* La2Pt2O7 (Fd-3m, #227): r²SCAN + spin-orbit coupling valence spin splitting 0.00 meV, valence spin splitting coefficient α 0.00 eV Å, conduction spin splitting 0.00 meV, conduction spin splitting coefficient α 0.00 eV Å